Crystal, Space group, System, Functional, Remark, Electron effective mass m* [mₑ]
MgSnO₂, "Imma, No. 74", -2.4% uniaxial strain along [010], r2SCAN+D3(BJ), doubtful, 0.93
BST50 (BaSrTi₂O₆), "P4/mmm, No. 123", -, DFT (PBE), -, 0.59
MgZnO2, P-3m1, +1.2% uniaxial strain along [11-20], DFT-LDA, -, 0.29
lithium niobite (LiNbO₂), -, "-3.6% uniaxial strain along [0001], other dimensions held", DFT-LDA, -, 1.51